First-principles data

DFT-r2SCAN run on ZrPb in #63 finished: mass per unit volume = 10.16 g/cm³, signed distance to the hull of all other phases (positive above) = 146 meV per atom, cohesive energy = 4.45 eV per atom, Fermi-level density of states = 0.30 per eV per atom
DFT-HSE06 run on KNdCuWO6 in P21 finished: mass per unit volume = 6.54 g/cm³, signed distance to the hull of all other phases (positive above) = 45 meV per atom
DFT-r2SCAN run on orthorhombic perovskite lanthanum vanadium trioxide finished: mass per unit volume = 6.56 g/cm³, signed distance to the hull of all other phases (positive above) = -53 meV per atom, cohesive energy = 6.71 eV per atom
DFT-r2SCAN run on Pt3AsTe2 in Cmcm finished: mass per unit volume = 12.02 g/cm³, signed distance to the hull of all other phases (positive above) = 199 meV per atom, cohesive energy = 4.28 eV per atom, Fermi-level density of states = 0.52 per eV per atom
DFT-r2SCAN run on ScIr₇ in #225 finished: mass per unit volume = 19.86 g/cm³, signed distance to the hull of all other phases (positive above) = -60 meV per atom, cohesive energy = 7.13 eV per atom, Fermi-level density of states = 0.62 per eV per atom
DFT-r2SCAN run on Pd₅Hg in #8 finished: mass per unit volume = 12.87 g/cm³, signed distance to the hull of all other phases (positive above) = 39 meV per atom, cohesive energy = 3.57 eV per atom, Fermi-level density of states = 1.03 per eV per atom
r²SCAN+rVV10 run on La₃Bi₂Se₃ in #139 finished: mass per unit volume = 7.46 g/cm³, signed distance to the hull of all other phases (positive above) = 38 meV per atom, cohesive energy = 5.02 eV per atom, Fermi-level density of states = 0.20 per eV per atom
r²SCAN+U run on CoMnO₄ in #15 finished: mass per unit volume = 4.66 g/cm³, signed distance to the hull of all other phases (positive above) = 152 meV per atom
r²SCAN+rVV10 run on Ga₂Ge₂AsTe in #166 finished: mass per unit volume = 5.36 g/cm³, signed distance to the hull of all other phases (positive above) = 19 meV per atom, cohesive energy = 3.56 eV per atom
DFT-r2SCAN run on Th6RuSb2 in P-62m finished: mass per unit volume = 11.07 g/cm³, signed distance to the hull of all other phases (positive above) = -10 meV per atom, cohesive energy = 5.88 eV per atom, Fermi-level density of states = 0.96 per eV per atom
r²SCANh run on LiAcMg₇Zn₁₅N₁₆ in #156 finished: mass per unit volume = 5.89 g/cm³, signed distance to the hull of all other phases (positive above) = 70 meV per atom
DFT-r2SCAN run on HfTi₄N₆ in #63 finished: mass per unit volume = 6.83 g/cm³, signed distance to the hull of all other phases (positive above) = 11 meV per atom, cohesive energy = 6.73 eV per atom, Fermi-level density of states = 0.33 per eV per atom
DFT-r2SCAN run on CaPd₃ in #194 finished: mass per unit volume = 8.65 g/cm³, signed distance to the hull of all other phases (positive above) = 85 meV per atom, cohesive energy = 4.08 eV per atom, Fermi-level density of states = 0.97 per eV per atom
r²SCAN+rVV10 run on Ba₄HfBi₄ in #218 finished: mass per unit volume = 6.70 g/cm³, signed distance to the hull of all other phases (positive above) = 1 meV per atom, cohesive energy = 3.87 eV per atom
r²SCAN+rVV10 run on alpha-lithium aluminium oxide finished: mass per unit volume = 3.45 g/cm³, signed distance to the hull of all other phases (positive above) = -89 meV per atom, cohesive energy = 5.78 eV per atom [experimental value: density 3.41 g/cm³ (α)]
DFT-r2SCAN run on MgTaON in #186 finished: mass per unit volume = 9.68 g/cm³, signed distance to the hull of all other phases (positive above) = 216 meV per atom, cohesive energy = 6.27 eV per atom
rev-vdW-DF2 run on AuC12F23 in P1 finished: mass per unit volume = 2.57 g/cm³, signed distance to the hull of all other phases (positive above) = 428 meV per atom
r²SCAN+rVV10 run on tetraarsenic trisulfide in #11 finished: mass per unit volume = 3.53 g/cm³, cohesive energy = 3.19 eV per atom [experimental value: As4S3 (dimorphite (II), Pnma): density 3.6 g/cm³ (synthetic)]
DFT-r2SCAN run on cupric selenate in #2 finished: mass per unit volume = 4.10 g/cm³, signed distance to the hull of all other phases (positive above) = 18 meV per atom, cohesive energy = 3.64 eV per atom
r²SCAN+rVV10 run on Al₂SnS₄ in #96 finished: mass per unit volume = 3.09 g/cm³, cohesive energy = 4.33 eV per atom
DFT-r2SCAN run on Nb₁₅VMn₁₆ in #225 finished: mass per unit volume = 8.58 g/cm³, signed distance to the hull of all other phases (positive above) = 64 meV per atom, cohesive energy = 4.74 eV per atom, Fermi-level density of states = 0.34 per eV per atom
DFT-r2SCAN run on BaSc2Se4 in Cmcm finished: mass per unit volume = 4.96 g/cm³, signed distance to the hull of all other phases (positive above) = 39 meV per atom, cohesive energy = 4.97 eV per atom
r²SCAN+rVV10 run on Mg₂In₃As₃Te₂ in #44 finished: mass per unit volume = 4.82 g/cm³, signed distance to the hull of all other phases (positive above) = 36 meV per atom, cohesive energy = 3.17 eV per atom
DFT-r2SCAN run on Ca₂PtO₄ in #189 finished: mass per unit volume = 6.63 g/cm³, signed distance to the hull of all other phases (positive above) = 37 meV per atom, cohesive energy = 5.21 eV per atom
r²SCAN+rVV10 run on Ra2Pt in R3m finished: mass per unit volume = 7.62 g/cm³, signed distance to the hull of all other phases (positive above) = 159 meV per atom, cohesive energy = 3.59 eV per atom, Fermi-level density of states = 0.58 per eV per atom
DFT-r2SCAN run on Ti3B8O6N8 in P-3 finished: mass per unit volume = 2.80 g/cm³, signed distance to the hull of all other phases (positive above) = 69 meV per atom, cohesive energy = 6.75 eV per atom
DFT-r2SCAN run on Pt6TlGa5 in P-62m finished: mass per unit volume = 13.59 g/cm³, signed distance to the hull of all other phases (positive above) = 22 meV per atom, cohesive energy = 4.80 eV per atom, Fermi-level density of states = 0.23 per eV per atom
DFT-r2SCAN run on BiGeSbO₆ in #149 finished: mass per unit volume = 7.23 g/cm³, cohesive energy = 4.47 eV per atom
DFT-r2SCAN run on Ba₃MgAu₄ in #63 finished: mass per unit volume = 8.41 g/cm³, signed distance to the hull of all other phases (positive above) = 10 meV per atom, cohesive energy = 3.44 eV per atom, Fermi-level density of states = 0.56 per eV per atom
DFT-r2SCAN run on Sr₃CoN₃ in #176 finished: mass per unit volume = 4.56 g/cm³, signed distance to the hull of all other phases (positive above) = -2 meV per atom, cohesive energy = 4.20 eV per atom
DFT-r2SCAN run on SrAg₂O₄ in #131 finished: mass per unit volume = 5.43 g/cm³, signed distance to the hull of all other phases (positive above) = 135 meV per atom, cohesive energy = 3.67 eV per atom
r²SCAN+rVV10 run on Tl₂TiO₅ in #62 finished: mass per unit volume = 8.75 g/cm³, signed distance to the hull of all other phases (positive above) = -17 meV per atom, cohesive energy = 4.80 eV per atom